{"formula": "Y2BiO2", "sg": "I4/mmm", "case": "+1.5% (001) biaxial strain", "xc": "PET-OMAD-S (machine-learned potential)", "remark": "without LO-TO splitting", "ω_max(Γ) [cm^-1]": 508}
{"formula": "bcc Co", "experiment": "a = 2.827 Å (bcc); Co (P63/mmc): density = 8860 kg/m³, or 8.86 g/cm³ (at STP)", "xc": "DFT (PBEsol)", "mass per unit volume [g/cm^3]": 9.233, "average nearest-neighbour interatomic distance [Å]": 2.397, "lattice constant a [Å]": 2.768, "shortest distance between cobalt and a neighbouring atom [Å]": 2.397}
{"formula": "NbN", "sg": "P63mc", "xc": "r2SCAN meta-GGA", "remark": "doubtful", "total energy with respect to the P63/mmc structure (form 1) [meV atom⁻¹]": 188.7}
{"formula": "defect chalcopyrite ZnGa2S4", "case": "[100] axis strained by +1%, remaining dimensions unchanged", "xc": "r2SCAN meta-GGA", "hole effective mass mh* harmonically averaged over directions [m_e]": 0.495, "energy relative to the unstrained structure [meV atom⁻¹]": 0.386, "uniaxial stress σ (positive in tension) [GPa]": 0.758}